a-HfO2 with a surface OH coverage of 6.7 per nm², reaction [C4H9S]* + MoCl5 → Cl* + [C4H9S]MoCl4 at a full inhibitor layer of butanethiol (bound by BuSH + OH* → C4H9S* + H2O; 3.3 per nm²), 1.19 nm² supercell
functional: r2SCAN+rVV10
remark: an unconfirmed saddle; one patch of a glass that a learned potential made
reacting Mo-S distance at the transition state: 2.39 Å
reacting Cl-Hf distance at the transition state: 3.20 Å
reacting Mo-Cl distance at the transition state: 2.46 Å
reacting S-Hf distance at the transition state: 2.86 Å

amorphous Si3N4 film surface with NH2 and NH site densities of 4.3 and 4.3 nm⁻², respectively, reaction [C3H4F3S]* + MoCl5 → Cl* + [C3H4F3S]MoCl4 at a full inhibitor layer of CF3C2H4SH (bound by CF3C2H4SH + NH2* → C3H4SF3* + NH3; 3.4 per nm²), less one molecule per cell,, 1.16 nm² supercell
functional: r2SCAN+rVV10
remark: one patch of a glass that a learned potential made; the reference layer relaxed to a lower form; the slab has a lower form
reacting Mo-S distance at the transition state: 2.43 Å
reacting Cl-Si distance at the transition state: 2.53 Å
reacting Mo-Cl distance at the transition state: 2.47 Å
reacting S-Si distance at the transition state: 2.53 Å

bare tungsten(110), reaction [S]* + Mo(MeCp)(CO)2(NO) → [S]Mo(MeCp)(CO)(NO)* + CO (Mo(MeCp)(CO)2(NO) = dicarbonyl(methylcyclopentadienyl)(nitrosyl)molybdenum) at a full inhibitor layer of butanethiol (bound by BuSH → C4H9* + S* + ½ H2; 2.7 per nm²), 1.48 nm² supercell
functional: r2SCAN+rVV10
reacting Mo-S distance at the transition state: 2.77 Å
reacting Mo-C distance at the transition state: 2.58 Å